Calculated properties

## tin(II) telluride (Pnma, no. 62)
r²SCAN results
softest optical mode frequency at q = 0 (negative if unstable): 28.69 cm^-1

## cubic titanium(IV) sulfide (Fd3̄m, no. 227)
PET-OMAD-S (machine-learned potential) results
longitudinal sound speed in the polycrystalline material: 5.095 km/s
v_t (polycrystal): 2.913 km/s
Θ_D (elastic): 364.6 K
measured: TiS2 (P-3m1): Debye temperature 234 K (powder, calorimetric, from T^3 term, counting one atom per formula unit, low-temperature heat capacity)

## Al₂B₃N₅ (R3m, no. 160)
r²SCAN results
softest optical mode frequency at q = 0 (negative if unstable): 152.2 cm^-1
Tr(κ_L)/3 at room temperature: 73.92 W/(m K)
lattice thermal conductivity perpendicular to the c axis at room temperature: 89.11 W/(m K)
κ_l,avg (300 K, no isotope scattering): 76.76 W/(m K)

## SnLaNaO₄ (P4/nmm, no. 129)
PBEsol results
Θ_D (elastic): 345.2 K

## α-tellurium dioxide, +1.2% uniaxial strain along [100]
r²SCAN results
ΔE vs. the undeformed cell: 0.072 meV/atom
σ_uniaxial (tensile > 0): 0.146 GPa

## CuNaC₂ (P4/mmm, no. 123)
r²SCAN+D4 results
remark: doubtful
ε(0): 6.4

## AlGaInBAs₃N (P1, no. 1)
PBEsol results
remark: doubtful
harmonic mean of the directional hole effective masses: 0.277 m0

## WCr₃Sb₈ (P422, no. 89)
r²SCAN+SOC results
magnetization M: 0.80 μ_B/atom

## BiTl₂YSe₂S₂ (P2/m, no. 10)
PBEsol results
cell volume per atom: 27.1 Å3/atom

## NaCaSCl (R3m, no. 160)
LDA results
conduction-band effective mass: 0.37 m0

## In2B6N5P3 (P3m1)
GFN1-xTB (tight binding) results
cell volume per atom: 10.7 Å3/atom

## Rh₄Cr (I4/m, no. 87), -0.5% uniaxial strain along [100]
WC results
calculated band-gap energy: 0.00 eV

## La₂Sr₂O₂Te₃ (C2/m, no. 12)
HISS results
calculated band-gap energy: 1.90 eV

## La2Al2O2Se3S (Pmc21)
PBEsol results
ε(0): 20.2

## Al₂InP₂As (I4̄m2, no. 119), -1.2% uniaxial strain along [110]
r²SCAN results
softest optical mode frequency at q = 0 (negative if unstable): 82.94 cm^-1
Tr(κ_L)/3 at room temperature: 31.39 W/(m K)
lattice thermal conductivity perpendicular to the c axis at room temperature: 36.57 W/(m K)
κ_l,avg (300 K, no isotope scattering): 31.48 W/(m K)

## ZrHfS₄ (P2/m, no. 10)
r²SCAN+rVV10 results
cell volume per atom: 22.9 Å3/atom

## Mg₅SSe₄ (I4/mmm, no. 139), -0.75% biaxial strain in the (001) plane
r²SCAN results
softest optical mode frequency at q = 0 (negative if unstable): 69.77 cm^-1
one-third of the trace of the high-frequency dielectric tensor: 5.577
n_∞ (orientational average): 2.362
refractive index difference n_e − n_o: 0.003

## AlTiN₂ (P4/mmm, no. 123)
HSE06 results
average DOS within approximately ±0.4 eV of the Fermi level: 0.188 states/eV per atom

## Ir₆TiHfSc₄ (C2/m, no. 12), +1% biaxial strain in the (100) plane, other dimensions held
r²SCAN results
average DOS within approximately ±0.4 eV of the Fermi level: 0.443 states/eV per atom
ΔE vs. the undeformed cell: 4.353 meV/atom
⟨σ_∥⟩ (tension positive): 4.253 GPa

## Al₅PtTi (P4/mmm, no. 123)
r²SCAN results
cell length a: 4.157 angstrom
c: 6.603 angstrom
ρ_calc: 5.498 g cm⁻³
average nearest-neighbor distance: 2.601 angstrom

## Pt₅Cr (P4/mmm, no. 123)
PBEsol results
cell volume per atom: 14.4 Å3/atom

## HfSrN₂ (P4/nmm, no. 129)
r²SCAN results
softest optical mode frequency at q = 0 (negative if unstable): 77.74 cm^-1
one-third of the trace of the high-frequency dielectric tensor: 5.980
n_∞ (orientational average): 2.445

## In₂PdAu (Pm, no. 6)
PBEsol results
remark: doubtful: it relaxed to a cell whose proportions differ from the given one's by over 8%
ν_H: 0.392
longitudinal sound speed in the polycrystalline material: 3.392 km/s
v_t (polycrystal): 1.430 km/s
Θ_D (elastic): 180.1 K

## yttrium sesquiselenide (R3̄c, no. 167)
PBEsol results
softest optical mode frequency at q = 0 (negative if unstable): 52.30 cm^-1
one-third of the trace of the high-frequency dielectric tensor: 7.445
Tr(κ_L)/3 at room temperature: 2.796 W/(m K)
lattice thermal conductivity perpendicular to the c axis at room temperature: 2.360 W/(m K)
c-axis lattice thermal conductivity at room temperature: 3.668 W/(m K)
κ_l,avg (300 K, no isotope scattering): 2.820 W/(m K)